Simulation summary

A Nb_W center in WMoTe4 in P-6m2 (site fraction 1/4) was studied in rev-vdW-DF2 (remark: doubtful), where its net μ_spin per cell equals 0.293 μB and its maximum local spin moment equals 0.041 μB. Within PBE, a neutral V_Sc center (site 2 of 2) in Sc2ZnGeO6 in R3 (supercell size: 40 atoms) (remark: doubtful) is found to have a net μ_spin per cell of 1 μB. A neutral Ti vacancy in tetragonal SrTiO3 in I4/mcm (40-atom cell) was studied in HSEsol (remark: doubtful), where its net μ_spin per cell equals 4 μB. A N_O center in HfO2 (hafnium oxide) in P42/nmc (site fraction 1/16) was studied in mBJ, where its net μ_spin per cell equals 1 μB and its maximum local spin moment equals 0.556 μB. A neutral V_Si center in stishovite (silica) (-3.6% biaxial strain in the (001) plane, 24-atom supercell) was studied in r2SCAN, where its net μ_spin per cell equals 3.967 μB and its maximum local spin moment equals 0.566 μB. Within PBE, a neutral Zn vacancy in ZnS in I-4m2 (under -1.5% of biaxial strain in the (001) plane, 32-atom cell) (remark: doubtful: the moment doesn't fit the electron count, so bands are partly filled on this k-mesh) is found to have a net μ_spin per cell of 0.889 μB and a maximum local spin moment of 0.080 μB. Within PBEsol, a neutral V_As center (next to 4 Ga) in Ga3AlAs4 in Pmm2 (supercell size: 32 atoms) (remark: doubtful) is found to have a net μ_spin per cell of 0.317 μB and a maximum local spin moment of 0.018 μB. A Ga_Si center in HfSiN2O in P21 (site fraction 1/6) was studied in PBE (remark: doubtful: the moment doesn't fit the electron count, so bands are partly filled on this k-mesh), where its net μ_spin per cell equals 0.862 μB and its maximum local spin moment equals 0.143 μB. Within r2SCAN, a neutral V_Th center in Th2CeO6 in Immm (supercell size: 36 atoms) is found to have a net μ_spin per cell of 4 μB and a maximum local spin moment of 0.438 μB. Ru substituting for Ni in Ni in Fm-3m (1 in 27) was studied in PBE (remark: doubtful), where its net μ_spin per cell equals 17.8 μB. H substituting for O in Ge2N2O in Cmc21 (25% H) was studied in PBEsol+D3(BJ), where its net μ_spin per cell equals 0.937 μB and its maximum local spin moment equals 0.166 μB. A neutral V_N center (site 3 of 4) in Ge3Sn3N8 in C2 (supercell size: 28 atoms) was studied in PBE+D3(BJ) (remark: doubtful: the moment doesn't fit the electron count, so bands are partly filled on this k-mesh), where its net μ_spin per cell equals 0.629 μB and its maximum local spin moment equals 0.078 μB. A P_Se center (next to 1 Bi and 2 Sb) in BiSbSe2I2 in Pmn21 (site fraction 1/8) was studied in PBE+D3 (remark: doubtful: the moment doesn't fit the electron count, so bands are partly filled on this k-mesh), where its net μ_spin per cell equals 0.733 μB and its maximum local spin moment equals 0.167 μB. A neutral V_In center (site 1 of 3) in In3AlO6 in R3 (supercell size: 40 atoms) was studied in PBEsol, where its net μ_spin per cell equals 3 μB and its maximum local spin moment equals 0.332 μB. A P_S center (site 3 of 4) in HfSnS4 in P3m1 (with 25% phosphorus) was studied in LDA (remark: doubtful), where its net μ_spin per cell equals 0.047 μB and its maximum local spin moment equals 0.016 μB. A neutral H interstitial in Cu2InAlO4 in C2/m (under -0.5% of biaxial strain in the (001) plane (on the ordered crystal's own axes), 32-atom cell) was studied in PBE, where its net μ_spin per cell equals 1 μB and its maximum local spin moment equals 0.217 μB. Within r2SCAN, a Sb_S center in S (sulfur) in P3121 (site fraction 1/27) is found to have a net μ_spin per cell of 1 μB and a maximum local spin moment of 0.338 μB. A neutral V_Al center (site 3 of 5) in Al5P3As2 in R3m (supercell size: 30 atoms) was studied in PBEsol (remark: doubtful: the moment doesn't fit the electron count, so bands are partly filled on this k-mesh), where its net μ_spin per cell equals 0.688 μB and its maximum local spin moment equals 0.187 μB. A neutral V_O center (site 2 of 3) in Ruddlesden–Popper Ba3Zr2O7 (supercell size: 24 atoms) was studied in r2SCAN (remark: doubtful), where its net μ_spin per cell equals 0.000 μB. A neutral V_Mo center in WMoS3Se in P3m1 (supercell size: 24 atoms) was studied in PBE+D3(BJ) (remark: doubtful: the moment doesn't fit the electron count, so bands are partly filled on this k-mesh), where its net μ_spin per cell equals 1.125 μB and its maximum local spin moment equals 0.144 μB. A neutral V_Sr center in cubic perovskite strontium chromite (supercell size: 40 atoms) was studied in r2SCAN, where its net μ_spin per cell equals 0.081 μB and its maximum local spin moment equals 1.435 μB. As substituting for S (7-fold site) in Cs2S3 in Cmc21 (16.7% As) was studied in TASK, where its net μ_spin per cell equals 1 μB and its maximum local spin moment equals 0.268 μB. K substituting for Ba (9-fold site) in Ba4Ti2PtO10 in Cmce (1 in 8) was studied in r2SCAN (remark: doubtful), where its net μ_spin per cell equals 1 μB. As substituting for Se in Mg2SSe in P-4m2 (1 in 8) was studied in BLYP+D3(BJ), where its net μ_spin per cell equals 1 μB and its maximum local spin moment equals 0.550 μB.